Sc$_3$Y$_3$B$_2$N$_8$ (R3m) | HISS+SOC | computed band-gap energy: 1.33 eV
Ni$_2$Fe$_3$Co$_2$ (R3m) | SevenNet-l3i5 (machine-learned potential) | lowest zone-center optical phonon frequency (negative if imaginary): 57.14 cm^-1
Al$_5$Co$_4$Mo (P4/mmm), -2.4% isotropic strain within the (001) plane | DFT-PBEsol (remark: doubtful) | ΔE vs. the undeformed cell: 5.127 meV atom⁻¹
TaNbPd6 (P-6m2), +2% biaxial strain in the (11-20) plane | PET-MAD-S 1.6 (machine-learned potential) | cell volume per atom: 15.7 Å3/atom
Hg4SSe2Te (Pmm2), at 2 GPa | DFT-PBEsol | cell volume per atom: 28.3 Å3/atom
Ga3Al4BN8 (P3m1) | DFT (r2SCAN) | unit-cell parameter a: 3.080 Å | lattice parameter c: 19.99 Å | ρ: 4.449 g/cc | average nearest-neighbour interatomic distance: 1.841 Å
ScBi$_2$TiO$_6$ (R3) | DFT-PBEsol | lowest zone-center optical phonon frequency (negative if imaginary): 78.66 cm^-1
PtHfS$_2$Se$_2$ (Cm) | rVV10 | ΔE$_f$: -0.88 eV atom⁻¹
Te (P21) | vdW-DF3-opt1 (remark: doubtful: it includes the strain energy of another functional's geometry) | relative energy E$_{rel}$ (reference: P41 structure): 17.96 meV atom⁻¹
Co$_5$Ir (P$\bar{6}$2m) | DFT-PBEsol | cell volume per atom: 11.1 Å3/atom
Ag3NbS3Se (R3m) | DFT (LDA) | direction-averaged hole mass m$_h$ (harmonic mean): 0.627 m_e
SnNaCl$_3$ (Pm), lattice parameters set to CuSnCl$_3$ values | hybrid DFT (HSE06) | average nearest-neighbour interatomic distance: 2.584 Å | average of the 4 shortest interatomic distances from the Na site: 2.600 Å